Computed values

With transition-state theory on r2SCAN+rVV10, we obtain for the etch step (*N)2(*NH)Zr(NH2) + HF(g) → (*N)2(*NH)ZrF + NH3(g) (HF replacing NH2; Zr in place of the reacting Si atom; the site also has a dative bond to *NH) on β-Si3N4(0001) with 6.0 NH2 and 6.0 NH per nm² (1.50 nm² cell) (remark: this method missed its lab check on barriers; a barrierless path may exist; a higher saddle may lie on the way; the products lie above the transition state; the saddle covers only a later part of the step; the saddle may be that of another motion) a log₁₀ k at 25 °C (barrier crossing from the start of the path, k in s⁻¹) of 8.1, a log₁₀ k at 250 °C (barrier crossing from the start of the path, k in s⁻¹) of 10.1 and a log₁₀ k at 600 °C (barrier crossing from the start of the path, k in s⁻¹) of 11.2.